amorphous SiO2 with 4.1 OH per nm², intact adsorbed MgCp2, coverage 0.69 per nm² / r2SCAN on r2SCAN+rVV10 geometries (remark: one small patch, and a learned potential made the glass; the surface is metastable, as it has a lower form; partly dissociated, with a bond stretched by over 18%) / ΔVL on adsorption with respect to the adsorbate-free substrate: 0.21 eV
(100)-oriented Si<sub>0.5</sub>Ge<sub>0.5</sub> with a bare surface (tilted dimers, p(2×2) superstructure), adsorbed atomic O, surface coverage 0.82 nm⁻² / r2SCAN on r2SCAN+rVV10 geometries (remark: one random arrangement of the alloy; a bond of the surface opens) / ΔVL on adsorption with respect to the adsorbate-free substrate: 0.00 eV
bare GaAs(110), intact adsorbed MgCp2, coverage 0.74 per nm² / r2SCAN on r2SCAN+rVV10 geometries (remark: partly dissociated, with a bond stretched by over 18%) / ΔVL on adsorption with respect to the adsorbate-free substrate: -0.35 eV
clean GaN(10-10) surface, reacted SiH(NMe2)3 (split into C4H13N2Si (on Ga and N) and C2H6N (on Ga)), surface coverage 1.01 nm⁻² / r2SCAN on r2SCAN+rVV10 geometries (remark: other products may be lower) / ΔVL on adsorption with respect to the adsorbate-free substrate: -1.00 eV
bare AlN(10-10), intact adsorbed hexafluorobutadiene, coverage 1.08 per nm² / r2SCAN on r2SCAN+rVV10 geometries (remark: at best metastable, as a reacted form is lower) / ΔVL on adsorption with respect to the adsorbate-free substrate: 0.45 eV
hydroxylated α-Al<sub>2</sub>O<sub>3</sub>(0001) (15.3 bridging OH/nm²), adsorbed product of the step O-H* + AlMe3 → O-AlMe2* + CH4, surface coverage 0.73 nm⁻² / r2SCAN on r2SCAN+rVV10 geometries (remark: the product may have lower forms) / ΔVL on adsorption with respect to the adsorbate-free substrate: 0.69 eV
bare (0001) face of beta-Si<sub>3</sub>N<sub>4</sub>, intact adsorbed SiF4, surface coverage 0.67 nm⁻² / r2SCAN on r2SCAN+rVV10 geometries (remark: the surface is metastable, as it has a lower form; partly dissociated, with a bond stretched by over 18%; at best metastable, as a reacted form is lower) / ΔVL on adsorption with respect to the adsorbate-free substrate: 0.02 eV
non-crystalline HfO<sub>2</sub> carrying 6.7 OH per nm² of surface, intact adsorbed TiI4, surface coverage 0.84 nm⁻² / r2SCAN on r2SCAN+rVV10 geometries (remark: one small patch, and a learned potential made the glass) / ΔVL on adsorption with respect to the adsorbate-free substrate: 1.32 eV
pristine rutile TiO<sub>2</sub>(110), reacted MoF6 (split into F4MoO (with O from the slab, on O and Ti) and 2 × F (on Ti)), surface coverage 0.87 nm⁻² / r2SCAN on r2SCAN+rVV10 geometries (remark: other products may be lower) / ΔVL on adsorption with respect to the adsorbate-free substrate: 0.69 eV
clean Cu<sub>2</sub>O(111) surface, reacted SiHCl3 (split into Cl2HSi (on Cu and O) and Cl (on Cu)), surface coverage 0.81 nm⁻² / r2SCAN on r2SCAN+rVV10 geometries (remark: another termination may be more stable; the surface is metastable, as it has a lower form; includes a rearrangement of the slab; other products may be lower) / ΔVL on adsorption with respect to the adsorbate-free substrate: -0.05 eV